DFT results

Compound & Symmetry & Theory & Density of states within about 0.2 eV of the Fermi level [states/eV per atom] \\
\hline
BiCu2In & Pmmn & r2SCAN+SOC & 0.338 \\